DFT results

| Crystal | Symmetry | System | Method | Remark | Result |
|---|---|---|---|---|---|
| aqueous H2O2 oxidation of Si–H in Si(SiH3)2(OH)-H with NH3 present, a cluster model of Si | - | 3 extra explicit H2O, preassociated etchant at 1 mol/L, multistep oxidation | r²SCAN-D4/SMD//B3LYP-D4 | this method missed its lab check | Gibbs free energy of association of the separated reactants into the reactant complex at 25 °C 7.9 kJ/mol; ΔG at 25 °C from the separated reactants to the first transition state (Si–O bond formation with hydrogen transfer) 30.3 kJ/mol; free energy ΔG of the reaction intermediate referenced to infinitely separated reactants (adduct, 25 °C) 25.9 kJ/mol; Gibbs free energy change from the free reactants to the second transition state (H–O bond forms as the Si–H and O–O bonds break) at 25 °C 47.5 kJ/mol; ΔG_PC relative to isolated reactants (T = 25 °C) -420.2 kJ/mol |
| m-HfO2 | - | (C_O + Li_i) complex, charge 0, spin 1/2, on the O site with 4 Hf at a mean 2.20 Å, about C1 symmetry, nucleus: C with 1 Li at 2.09 Å and 4 Hf at 2.17 to 2.31 Å, part of the defect and with the most spin | r²SCAN on HSE06 geometries | in a test radical the isotropic part was over 25% off the all-electron value | isotropic ¹³C hyperfine coupling constant 81.3 MHz; b(¹³C) (where A∥ = a + 2b) 59.6 MHz |
| bare β-Ga2O3(010) | - | reaction H2 → H* + H* (dissociative adsorption), cell cross-section 1.37 nm² parallel to the surface | r²SCAN+rVV10 | - | Bader charge on the reacting Ga atom in the transition state 1.86 e; Bader charge on the reacting O atom in the transition state -1.23 e |
| SiCl4(a) → SiCl3(a) + Cl(a) on Si-terminated NbSi2(10-12) predosed to a coverage of 6.5 Br atoms/nm² | - | 1.53 nm² of surface per periodic cell | harmonic transition-state theory on optB88-vdW//rev-vdW-DF2 | the same calculation in rev-vdW-DF2 missed its lab check on clean surfaces' barriers; the surface itself rearranges; the layer rearranges into a higher form than its reference, and a lower one may exist; DFT didn't follow the whole path; may be too fast, as any rise to the separated fragments isn't counted | log10 of the forward rate coefficient in s⁻¹ at 200 °C -16.8; log10 of the forward rate coefficient in s⁻¹ at 300 °C -11.8; log10 of the forward rate coefficient in s⁻¹ at 400 °C -8.2; log10 of the reactive uptake coefficient at 300 °C, excluding site blocking by the layer -23.6 |
| 4H-SiC | P6_3mc | (As_Si + Cl_C) complex, on the hexagonal site of Si and the quasi-cubic site of C, magnetic moment 0 μB at charge +2 and 1 μB at charge +1, metastable configuration at charge +1 | HISS | such values missed their lab check | E_em for electron capture at q = +2 (vertical, if radiative) 0.43 eV; E_opt (vertical), electron photoionization to the conduction band from charge +1 1.74 eV; vertical emission energy for radiative hole capture at charge state +1 1.94 eV; vertical optical transition energy for hole ionization at q = +2 3.25 eV |
| WN | Pm-3m | Cl trapped at a vacancy of N, Cl next to 4 W and 8 N | RPBE on rescaled r²SCAN geometries | not checked against measurements; the lowest interstitial has a host atom off its site, which may take a high barrier to reach; in the undisturbed crystal it would dissolve less, bind to vacancies much more strongly and perhaps move faster | binding energy of interstitial chlorine to the vacancy excluding ZPE (positive for attraction) 3.16 eV; energy released when the vacancy captures an interstitial Cl atom (positive if exothermic, with r²SCAN zero-point correction) 3.16 eV |
| cyclo[CCH2CH2CHCCH2CHCH]* + O* → cyclo[CCH2CHCHCCH2CHCH]* + OH* on Rh(100) | - | - | harmonic transition-state theory on rev-vdW-DF2 | this method missed its lab check on barriers | log10 of the site-normalized forward rate constant in s⁻¹ at unit coverages, 200 °C 1.9; log10 of the site-normalized forward rate constant in s⁻¹ at unit coverages, 300 °C 3.7; log10 of the site-normalized forward rate constant in s⁻¹ at unit coverages, 400 °C 5.1; common logarithm of the rate constant of the back reaction in s⁻¹ per site, at 300 °C and unit coverages 1.9 |
| the transition state of the gas-phase protolysis SiHF3 + H2 → SiH2F2 + HF | - | singlet path | ωB97X-D3(BJ) | - | imaginary-mode wavenumber (magnitude) 1054 1/cm; Si–H bond length (additional bond between the reactants) 1.77 Å; Si-H MBO (additional reactant–reactant bond) 0.20; Hirshfeld charge of the first reactant fragment -0.11 e |
| interstitial oxygen near the interfaces of a Hf0.5Zr0.5O2/SiO2 bilayer dielectric on Si(001) | - | 3.3 Å into the amorphous Hf0.5Zr0.5O2 from interface 3, the second interface of SiO2 with Hf0.5Zr0.5O2, bonded to 1 Hf + 2 Zr at charge -2, Fermi level at the VBM of Si, against O2 molecules | HSE06 | one site in one model; includes a wider rearrangement of the stack; the defect moves or rebonds away from this site; not converged with the cell's size; not checked against measurements | E^f (q = -2) -2.49 eV |
| N2O on bare h-La2O3(0001) | - | 0.83 intact molecules per nm² | RPBE-D3//r²SCAN+rVV10 | - | adsorption energy (negative if bound) -0.19 eV |
| the gas-phase dissociation Te(NEt2)(OH) → Te(OH) + NEt2 | - | - | ωB97M-V//ωB97X-D3(BJ) | not checked against measurements | dissociation energy at 0 K 1.92 eV |
| the reactant complex of the gas-phase protolysis SnCl4 + (CH3)2NNH2 → Sn(CH3N(CH3)NH)Cl3 + HCl | - | singlet | PW6B95-D3(BJ)//ωB97X-D3(BJ) | not checked against measurements | H(298 K) − ΣH(free reactants, 298 K) -76.3 kJ/mol |
| clean Cu(100) | - | C atom (in C2H5Zn; bonded to 3 H and C) of the adsorbed product of the step ZnEt2 → ZnEt* + Et*, θ = 0.99 nm⁻² | r²SCAN on r²SCAN+rVV10 geometries | the product may have lower forms | ground-state q_Bader(C) 0.01 e; Bader charge of C with the core hole (hole charge included) -1.11 e; gain in QTAIM electron population of the adsorbate due to the core hole (exaggerates the charge transfer) 0.56 |
| wurtzite GaN | - | (B_Ga + Mg_Ga) complex, charge 0, spin 1/2, about C1 symmetry, nucleus: B with 3 N at 1.48 to 1.55 Å, part of the defect, 2.79 Å from the atom with the most spin | HSE06 | in a test radical the isotropic part was over 25% off the all-electron value | smallest-magnitude ¹¹B A-tensor principal component 0.65 MHz; principal ¹¹B hyperfine coupling constant with the second-largest absolute value -1.31 MHz; ¹¹B hyperfine tensor eigenvalue of largest magnitude -1.38 MHz; core polarisation term of the ¹¹B isotropic HFCC 0.81 MHz |
| amorphous In-Ga-Zn oxide (In:Ga:Zn = 3:1:1) | - | O atom (bonded to 1 In and 3 Zn; 3.63 Å from the defect) at interstitial H (charge -1; as a hydroxyl; nearest metals Ga at 2.4 Å, Ga at 2.4 Å, In at 3.0 Å, In at 3.0 Å and Zn at 3.3 Å) | r²SCAN | such values missed their lab check; a learned potential made the glass; metals trap two of the electrons, and in HSE06 such forms are almost never as stable as charge +1; includes a lasting rearrangement of the glass | C_Q(¹⁷O) -1.59 MHz; asymmetry parameter η of the electric field gradient tensor 0.51 |
| bixbyite In2O3 | Ia-3 | interstitial N, net spin 2 μB at charge +1 and 1 μB at charge 0 | HSE06 + one-dimensional multiphonon theory | the host also self-traps holes; such values missed their lab check badly, and real capture can be far faster | direct non-radiative multiphonon capture cross-section for holes at 300 K, defect initially in charge state 0 2.1e-19 cm²; direct non-radiative multiphonon capture cross-section for holes at 150 K, defect initially in charge state 0 5.3e-20 cm²; direct non-radiative multiphonon capture cross-section for holes at 450 K, defect initially in charge state 0 8.2e-19 cm²; hole capture coefficient C_p at 300 K by direct multiphonon capture, initial charge state 0 1.1e-12 cm³/s; apparent activation energy E_σ for hole capture at charge 0, from the cross-section near 300 K 0.08 eV |
| the reaction Al(CH3CH(CH2)CH3)Br2* → Al(CH3CH(CH2)CH3)Br* + Br* on Al-terminated D023-ZrAl3(110) | - | - | rev-vdW-DF2 | - | Al–Br distance in the transition state, breaking bond 3.08 Å; ν_imag of the transition state (magnitude, slab frozen) 38 1/cm; net Bader charge of the adsorbate at the transition state -1.20 e; zero-point vibrational energy correction to the forward reaction barrier 0.00 eV |
| Zn on Si's site near the interface of pseudomorphic Si0.75Ge0.25 on Si(001) | - | 2.0 Å into the Si from interface 1, at a site bonded to 4 Si, Fermi level at the VBM of Si0.75Ge0.25, against hcp Zn and Si | HSE06 | one site in one model; a charge may be bound only by the small cell; a hybrid's energy for a metal is a doubtful reference; not checked against measurements | E^f (q = +1) 2.55 eV |
| Ge-Si bond breaking by HF(aq) in SiGe modeled as a Ge(SiH3)(OH)2-SiH3 cluster | - | adduct-free direct pathway, 1 M etchant, 4 added explicit waters | ωB97M-V/SMD//B3LYP-D4 | this method missed its lab check; the change with temperature is unreliable; ωB97M-V's barriers for Ge and SiGe are far above those from measured etch rates | Δ‡G at 80 °C (greatest increase from the reactants or any preceding local minimum) 158.5 kJ/mol; log10 of the pseudo-first-order Eyring rate constant per bond in s⁻¹ at 80 °C and 1 mol/L etchant -10.6 |
| amorphous Al2O3 on an amorphous In3GaZn2O8 substrate | - | Al atom (bonded to 5 O at 1.73 to 2.01 Å; 3.6 Å from the defect's centre; 2.1 Å into the amorphous Al2O3 from the interface) at an O vacancy with added S (charge +6; 1.1 Å into the amorphous In3GaZn2O8 from the interface) in a stack | PBEsol ΔSCF on HSE06 geometries | atoms' shifts narrowly missed their lab check; one small model of the interface; includes a wider rearrangement of the stack; an unsure alignment; atoms move off their sites; the passivant doesn't stay bonded at the defect; the frozen core made Al's shifts 12% off in test molecules | ΔE_B(Al 2p) relative to the same atom in the defect-free system 1.62 eV; initial-state term of ΔE_B(Al 2p) relative to the same atom in the defect-free model 1.61 eV; final-state component of the Al 2p CLS vs. the same atom in the defect-free cell 0.01 eV |
| Si3N4 on the polar faces of Al0.25Ga0.75N | - | Si atom (bonded to 4 N at 1.71 to 1.87 Å; 1.9 Å from the defect's centre; 1.2 Å into the amorphous Si3N4 from the interface at the N face (000-1) of Al0.25Ga0.75N) at an N dangling bond (backed by two Ga and one Al) (charge -1; 0.7 Å into the Al0.25Ga0.75N from the interface at the N face (000-1) of Al0.25Ga0.75N) in a stack | r²SCAN ΔSCF on HSE06 geometries | atoms' shifts narrowly missed their lab check; one small model of the interface; the defect has rebonded away from its first site; the frozen core made Si's shifts 12% too large in test molecules | Si 2p XPS peak shift toward higher binding energy from the average position inside the amorphous Si3N4 before the defect is introduced -0.57 eV |
| a free-standing (101) film of 6 cation layers cut from tetragonal (P42/nmc) Hf0.5Zr0.5O2 | - | indexed on a 3.6 × 3.6 × 5.2 Å cell, Hf and Zr in alternate planes, with 2 H2O taken up on each face, doped with 1 Ge for Hf per 45 Å² cell, dopants in the middle layers | r²SCAN+rVV10 | not checked against measurements; sensitive to the arrangement of H; its sign can depend on which middle layer the dopants took | doping-induced change in the vacuum-level step (face with the higher undoped vacuum level minus face with the lower) -0.09 eV |
| β-Si3N4(0001) slab with 6.0 NH2 and 6.0 NH surface sites per nm² | - | reaction N-H* + SiH2Me2 → N-SiHMe2* + H2 (first ligand exchange), calculated in a cell of 1.50 square nanometers | r²SCAN+rVV10 | - | zero-point vibrational energy (ZPVE) correction to the barrier from the adsorbed state -0.12 eV; ZPE contribution to the barrier height measured from the separated reactants -0.09 eV; vibrational zero-point contribution to the adsorption energy ΔE_ads in the pre-reaction complex 0.04 eV; ΔZPVE from isolated reactants to isolated products -0.19 eV |
| monoclinic ZrO2 | - | (Ca_Zr + F_O) complex, charge 0, spin 1/2, on the O site with 3 Zr at a mean 2.09 Å, about C1 symmetry, nucleus: Zr with 7 O at 2.05 to 2.27 Å, 3.24 Å from the atom with the most spin | DD-PBE0 on HSE06 geometries | this charge is never the stable one | C_Q(⁹¹Zr) -23.9 MHz; Voronoi atomic spin population ρ -0.003 electrons |